Calculated properties

gaseous TiCl3(OH), name: trichloro(hydroxo)titanium / binary-encounter-Bethe (BEB) theory on Hartree-Fock orbitals with an ωB97M-V threshold (remark: not checked against measurements; Hartree-Fock's electronic state may differ from DFT's) / total electron-impact ionization cross section at 100 eV: 13.0 Å² / total electron-impact ionization cross section at 200 eV: 10.5 Å² / total electron-impact ionization cross section at 500 eV: 6.20 Å² / total electron-impact ionization cross section at 1000 eV: 3.78 Å²
AlSb (F-43m, cubic), Mo(i) / DD-RSH-CAM / distance from the Mo atom to its nearest neighbour, Al (charge +2): 2.68 Å / distance from the Mo atom to its nearest neighbour, Al (charge +1): 2.63 Å
a-InGaZnO (In:Ga:Zn = 1:3:2), O atom (bonded to 3 Ga; to 3 Ga and 1 Zn without the defect; 3.66 Å from the defect) at an O vacancy (charge +2; the missing O was bonded to 3 Ga; nearest metals Ga at 1.7 Å, Ga at 1.9 Å, Zn at 3.1 Å, Zn at 3.3 Å and Ga at 3.4 Å) / LAK on r2SCAN geometries (remark: such values missed their lab check; a learned potential made the glass; includes a lasting rearrangement of the glass) / quadrupole coupling C_Q of ¹⁷O: 3.65 MHz
the reaction CH* → C* + H* on Rh(111) precovered with 4.0 C per nm², 1.01 nm² cell / optB88-vdW//rev-vdW-DF2 (remark: the same calculation in rev-vdW-DF2 missed its lab check on clean surfaces' barriers) / activation barrier from the adsorbed reactant: 1.35 eV / reverse activation barrier from the separately adsorbed products: 0.56 eV / energy of the transition state less that on the clean surface, both relative to the gas: 0.54 eV
the reaction Mo(CH2CCH2)Cp(CO)2* → MoCp(CO)2* + CH2CCH2* on Mo(111) / r2SCAN+rVV10//rev-vdW-DF2 (remark: the same calculation in rev-vdW-DF2 missed its lab check) / activation barrier from the adsorbed reactant: 0.66 eV
InGaZnO4 quenched into the amorphous state at 3 K ps⁻¹, Zn atom (bonded to 4 O at 1.94 to 1.97 Å), quenched, defect-free, sample ID 2 / LAK on r2SCAN geometries (remark: such values missed their lab check; a learned potential made the glass) / quadrupole coupling C_Q of ⁶⁷Zn: -13.1 MHz
one Se atom on free-standing pristine monolayer h-BN / RPBE-D3(0) on r2SCAN+rVV10 geometries (remark: barely checked against measurements) / binding energy (at its deepest site, against the free atom, positive if bound): 0.41 eV
fluorinated monoclinic HfO2(001), with 7.6 bridging F per nm², after adsorbing 0.9 HF per nm², 1.05 nm² cell / r2SCAN+rVV10 (remark: from a provisional projection; the starting surface has a lower form) / mean ICOHP of the intact back bonds to F, O before the modification (surface Hf bonded to 1 F of the added atoms): -5.07 eV / mean ICOHP of the intact back bonds to F, O after the modification (surface Hf bonded to 1 F of the added atoms): -4.16 eV
a-Ta2O5 (4.7 OH/nm²), reaction O-H* + MoOF4 → O-MoOF3* + HF, 1.27 nm² surface unit cell / r2SCAN+rVV10 (remark: not checked against measurements; one patch of a glass that a learned potential made; the slab has a lower form) / reaction energy (from the separated reactants to the adsorbed products): -1.88 eV / reaction energy (from the separated reactants to the separated products): -1.13 eV / desorption energy of the gaseous product: 0.75 eV
gas-phase dissociative electron attachment e⁻ + S(OH)(OEt) → S(OEt) + OH⁻ / CCSD(T)//ωB97X-D3(BJ) (remark: not checked against measurements) / thermochemical threshold energy at 0 K: 1.32 eV
beta-Si3N4 (P63/m, hexagonal), C(N)-P(Si) associate, charge -1, spin 1/2, on the N site with 3 Si at a mean 1.74 Å, about Cs symmetry, nucleus: P with 1 C at 1.71 Å and 3 N at 1.73 to 1.82 Å, part of the defect and with the most spin / HSE (remark: this charge is never the stable one) / net spin on the atom (in its Voronoi cell): 0.401 electrons / net s spin on the atom (in its PAW sphere): 0.127 electrons / net p spin on the atom (in its PAW sphere): 0.143 electrons / net d spin on the atom (in its PAW sphere): 0.036 electrons
HfZrO4 (Cmmm, orthorhombic), Ti(i) / r²SCAN (remark: the spin is unsure; a lower state may be missing) / unpaired electrons (charge +4): 0.0 / unpaired electrons (charge +3): 1 / unpaired electrons (charge +2): 0.0 / unpaired electrons (charge +1): 1 / unpaired electrons (charge -1): 1 / unpaired electrons (charge -2): 0.0
HfCl4/α-Al2O3(1-102) (clean surface), 0.82 intact molecules per nm² / r2SCAN+rVV10 / shortest bond from adsorbate Cl to surface Al: 2.30 Å / shortest bond from adsorbate Hf to surface O: 2.10 Å / largest change in Hf-Cl bond length on adsorption: 0.256 Å
orthorhombic PtSi, r2SCAN-optimized geometry with lattice parameters b < a < c / LAK + Boltzmann transport with a constant mean free path (remark: the same calculation in r2SCAN missed its lab check; the lattice has imaginary phonons at 295 K in one or more functionals; the mean Hall coefficient's sign depends on the scattering that is assumed) / ordinary weak-field Hall coefficient at 295 K (negative if electron-like) (field along a): 1.47 ×10⁻¹⁰ m³/C / ordinary weak-field Hall coefficient at 295 K (negative if electron-like) (field along b): -4.28 ×10⁻¹⁰ m³/C / ordinary weak-field Hall coefficient at 295 K (negative if electron-like) (field along c): 0.566 ×10⁻¹⁰ m³/C / ordinary weak-field Hall coefficient at 295 K (negative if electron-like) (averaged over directions): -0.748 ×10⁻¹⁰ m³/C
single molybdenum adatom on Ru(0001) whose surface layer is a quarter Co / r2SCAN+rVV10 (remark: not checked against measurements; the added element's arrangement is assumed) / hopping diffusion barrier in the easiest direction: 0.689 eV
amorphous SiO2 surface at a coverage of 4.1 Si-CH3 groups per nm², Hf atom (in a molecule with no bond to the surface; bonded to 4 N) of intact adsorbed Hf(NEtMe)4, coverage = 0.69/nm2 / HSE06 ΔSCF on r2SCAN+rVV10 geometries (remark: not checked against measurements; one small patch, and a learned potential made the glass; less sure for a transition metal in a compound) / core-level Hf 4f7/2 binding-energy shift (relative to Hf bonded to 4 N in gaseous Hf(NEtMe)4): -0.64 eV
bare TiN(100) surface, tricarbonyl(2,3-dimethylbutadiene)ruthenium adsorbed on a full inhibitor layer of 3-hexyne (bound by hexyne → C6H9* + ½ H2; 2.8 per nm²), less one molecule per cell,, 1.78 nm² periodic slab, gas held at 10 Pa / transition-state theory on optB88-vdW//r2SCAN+rVV10 (remark: not checked against measurements; its electronic state is in doubt; the adsorbed precursor has a lower state, perhaps behind a barrier; with estimated vibrations) / log10 of the equilibrium fractional coverage by the intact molecule, ignoring reactions (250 °C): -5.9
native copper oxide modeled as Cu2O(100) with 5.6 bridging OH nm⁻², reaction [C6H6N]* + MoCl5 → Cl* + [C6H6N]MoCl4 at a full inhibitor layer of aniline (bound by aniline + OH* → C6H6N* + H2O; 4.2 per nm²), 1.43 nm² surface unit cell / optB88-vdW//r2SCAN+rVV10 (remark: not checked against measurements; a surface atom is drawn up, over an unknown barrier; in the adsorbed product the ligand only bridges to the surface; other bonds change too) / reaction energy (from the separated reactants to the adsorbed products): 0.54 eV
gas-phase dissociative electron attachment e⁻ + GeHMe3 → GeMe3 + H⁻ / ωB97M-V//ωB97X-D3(BJ) (remark: not checked against measurements) / thermochemical threshold energy at 0 K: 2.85 eV
gaseous Ti(NH3), name: amminetitanium / ωB97X-D3(BJ) / Hirshfeld charge on the Ti atom: -0.21 e / Hirshfeld charge on the ammine ligand: 0.21 e / Hirshfeld spin population on the Ti atom: 1.98 / Hirshfeld spin population on the ammine ligand: 0.02
H-passivated Si0.75Ge0.25(001)-2×1, except at the reaction site, pseudomorphic to Si with −1.0% in-plane strain, reaction SiH2Cl2(g) → SiH2Cl* + Cl* (dissociative adsorption; SiH2Cl goes to the Ge atom and Cl to the Si atom) at the two atoms of one dimer (bare Si and bare Ge), surface cell area 2.36 nm² / HSE06-D3(BJ)//r2SCAN+rVV10 (remark: not checked against measurements; one random arrangement of the alloy) / adsorption energy before reaction (negative if bound): -0.54 eV / reaction energy (from the separated reactants to the product): -2.30 eV
dissociation of adsorbed AlI3 into adsorbed AlI2 and I on the Al/Ir-terminated IrAl(110) surface / optB88-vdW//rev-vdW-DF2 (remark: the same calculation in rev-vdW-DF2 missed its lab check; it probably has a faster way to split) / activation barrier from the adsorbed reactant: 0.05 eV / energy of the transition state relative to the gas-phase reactant: -3.14 eV
clean W(100) surface, one impact of a neutral 8 eV He atom, perpendicular impact on a slab at 0 K, lateral offsets of 1.87 and 1.94 Å from two uppermost W atoms, depth positive below the highest host atom and negative above / r2SCAN molecular dynamics (remark: one trajectory, not a mean) / gain in potential energy (at 22.8 fs): 6.57 eV / gain in potential energy (at 27.9 fs): 3.04 eV / gain in potential energy (at 32.1 fs): 1.46 eV / gain in potential energy (at 35.8 fs): 0.72 eV / gain in potential energy (at 42.8 fs): 0.32 eV / gain in potential energy (at 46.3 fs): 0.31 eV
RP-type layered perovskite Sr2HfO4, (001) epilayer with +2% biaxial strain, sp. gr. P42/ncm / GGA-PBEsol (remark: not checked against measurements) / lowest zone-center optical phonon (28-atom cell, no LO-TO splitting): 57 cm-1 / highest zone-center optical phonon (28-atom cell, no LO-TO splitting): 752 cm-1